First-principles data

1. ScHf2NiCu2Al3 [Amm2]: HSE06 average DOS within approximately ±0.4 eV of the Fermi level 0.440 states/eV per atom
2. trigonal Pb2SrTe3 [P-3m1, No. 164]: HLE16 calculated energy gap 2.00 eV
3. tetragonal Ru2Ca2O7 [I4_1/amd, No. 141]: TM average DOS within approximately ±0.4 eV of the Fermi level 0.678 states/eV per atom
4. cubic Al12Mo [Im-3, No. 204], Nb-for-Al substitution (Nb_Al), 1/48 substitution: SevenNet-0 (machine-learned potential) energy of substitution -1.22 eV
5. CdI2-type PdTe2, Al-for-Pd substitution (Al_Pd), 1/9 substitution: r2SCAN energy of substitution 0.12 eV
6. monoclinic Hg3SSe2 [Cc, No. 9], (010) surface plane, thickness t = 6.4 Å: HSE06 E_vac − E_CBM 4.39 eV
7. YPdGe2 [P21/m], (110) surface, 8.6 Å film: HSE06 (remark: doubtful: it includes the strain energy of another functional's geometry) specific surface energy 0.93 J m-2
8. monoclinic Zn6Mg2S7Se [Cm, No. 8], Cu-for-Zn substitution (Cu_Zn) (site 1 of 6), 1/12 substitution: HSE06 (remark: doubtful: a missing or small moment may come from starting with too little spin, or none) calculated maximum bandgap in the neighbourhood of the Fermi energy 2.883 eV, calculated HOMO-LUMO energy gap ΔEHL 0.000 eV